Simulation summary

Formula & Space group & System & Functional & Remark & Result \\
\hline
HfO2 & Pca21 & Si on Hf's site next to interstitial O, in its lowest form at each charge & DFT-r2SCAN & not checked against measurements & lowest eigenvalue of the elastic dipole tensor in charge state 0 (positive for lattice expansion) -1.4 eV; intermediate eigenvalue of the elastic dipole tensor in charge state 0 (positive for lattice expansion) 6.2 eV; largest eigenvalue of the defect force-dipole tensor at charge 0 (positive when the defect expands the lattice) 15.2 eV \\
amorphous SiO2 with 4.1 OH per nm² & - & C atom (in a molecule with no bond to the surface; bonded to 3 H and C; one of 3 alike) of intact adsorbed dicobalt hexacarbonyl tert-butylacetylene, coverage 0.69 per nm² & PBEsol ΔSCF on r²SCAN+rVV10 geometries & its lab check passed, but had no case like this; one small patch, and a learned potential made the glass; the surface is metastable, as it has a lower form & C 1s XPS peak position on a binding-energy scale zeroed at the adsorbate-free surface's vacuum level and calibrated with one measured line 289.28 eV \\
amorphous InGaZnO4 of low density (5.24 g/cm³) & - & O atom (bonded to 1 In and 2 Ga at 1.89 to 2.19 Å), defect-free, quenched sample 4 & HSE06 on r²SCAN geometries & such values missed their lab check; a learned potential made the glass & oxygen-17 quadrupolar coupling C_Q 5.63 MHz \\
isomerization of the cyclic adsorbate cyclo[CCCCHCHCH]* to ring-opened CCHCHCHCC* on Rh(211) & - & - & r²SCAN+rVV10//rev-vdW-DF2 & not checked against measurements; the slab's lower magnetic state isn't used & ΔE_r (each adsorbed species calculated separately) -0.79 eV \\
diamond cubic Si & Fd-3m & vacancy of Si next to interstitial F, charge -1, spin 1, about C3v symmetry, nucleus: Si with 3 Si at 2.33 to 2.36 Å, with the most spin, mean of 3 alike & r²SCAN on HSE06 geometries & the isotropic part lacks core polarization & isotropic hyperfine interaction with the ²⁹Si nucleus -238 MHz; ²⁹Si anisotropic hyperfine parameter b (with A∥ = a + 2b) -18.9 MHz \\
clean Ru(0001) surface & - & Si atom (bonded to O and 3 C) of intact adsorbed SiMe3(OEt), areal coverage of 0.99 per square nanometer & RPBE ΔSCF on r²SCAN+rVV10 geometries & not checked against measurements; at best metastable, as a reacted form is lower; the hole is probably overscreened in this small cell & core-level Si 2p3/2 binding-energy shift (relative to Si bonded to O and 3 C in gaseous SiMe3(OEt), after adding the adsorbate-free surface's work function) 0.00 eV \\
(Na, Y)-codoped w-ZnO with Na on 4.17% and Y on 4.17% of cation sites & - & unstressed single-domain crystal, disorder represented by a single Zn44Na2Y2O48 quasirandom cell & DFT-HSE06 & not checked against measurements & elastic stiffness constant C11 197 GPa; elastic stiffness constant C12 115 GPa; elastic stiffness constant C13 101 GPa; elastic stiffness constant C33 184 GPa; elastic stiffness constant C44 41 GPa \\
gaseous GeCl4(NHMe2) & - & name: tetrachloro(dimethylamine)germanium & ωB97X-D3(BJ) & - & stockholder (Hirshfeld) charge on Ge 0.41 e; minimum Hirshfeld charge on a single Cl atom -0.21 e; maximum Hirshfeld partial charge among the Cl atoms -0.14 e; Hirshfeld charge on the dimethylamine ligand 0.23 e \\
amorphous Al2O3 with 7.2 OH/nm² & - & reaction O-H* + GaMe3 → O-GaMe2* + CH4 (GaMe3 = trimethylgallium) at a full inhibitor layer of (dimethylamino)trimethylsilane (bound by SiMe3(NMe2) + H* → SiC3H9* + C2H7N; 2.7 per nm²), 1.11 nm² supercell, gas pressure 10 Pa & transition-state theory on optB88-vdW//r²SCAN+rVV10 & not checked against measurements; one patch of a glass that a learned potential made; the slab has a lower form; with estimated vibrations & Arrhenius activation energy at 250 °C, relative to the adsorbed state 0.90 eV; log10 of the forward rate constant from the adsorbed state (s⁻¹) at 250 °C 1.3; log10(k_rev/s⁻¹) at 250 °C -6.0; k_B T² d ln k_des/dT for the gaseous product at 250 °C 0.11 eV; log10(k_des/s⁻¹) of the gaseous product at 250 °C 11.4; log10 of the probability of reaction per gas-surface collision at 250 °C -8.6 \\
[Pb(NO3)(OH)(H2O)2] (solvent: water) & - & roughly square pyramidal, singlet, ligand bound by 2 O; ligand, in any protonation state: nitrate & ωB97M-V/SMD//B3LYP-D4 with no outer waters & - & highest occupied MO energy -9.900 eV; E_LUMO (possibly a diffuse state) 0.679 eV; continuum solvation energy -202.2 kJ/mol; dipole moment 18.55 D \\
Mn at the Σ17 (530)[001] symmetric tilt grain boundary in bcc Mo & - & one solute atom per 0.87 nm² & DFT-PBEsol & the same calculation in r2SCAN missed its lab check & segregation energy at the most stable site, relative to a substitutional site in bulk Mo (negative = favorable segregation) -0.66 eV \\
the aqueous equilibrium [HfCl(OH)(H2O)6]²⁺ + Cl⁻ + H⁺ ⇌ [HfCl2(H2O)5]²⁺ + 2 H2O & - & - & ωB97M-V/C-PCM//B3LYP-D4 with no outer waters and a literature proton hydration energy & not checked against measurements, and ωB97M-V/SMD's mean absolute error on binding constants is 8.1 log units & base-10 logarithm of the equilibrium constant at 25 °C -7.2 \\
amorphous Si3N4, surface groups: 4.3 NH2/nm² + 4.3 NH/nm² & - & reaction [C5H7O2]* + Ru(cymene)(chd) → [C5H7O2]Ru(cymene)* + chd (Ru(cymene)(chd) = (1,3-cyclohexadiene)(p-cymene)ruthenium) at a full inhibitor layer of acetylacetone (enol) (bound by Hacac + NH2* → C5H7O2* + NH3; 3.4 per nm²), less one molecule per cell,, 1.16 nm² supercell, gas pressure 10 Pa & transition-state theory on HSE06-D3(BJ)//r²SCAN+rVV10 & not checked against measurements; from a constrained structure, not a true saddle; its edge-sharing tetrahedra may be unusually reactive; one patch of a glass that a learned potential made; the products lie above the transition state; the slab has a lower form; with estimated vibrations & log10 of the probability of reaction per gas-surface collision at 250 °C -26.0 \\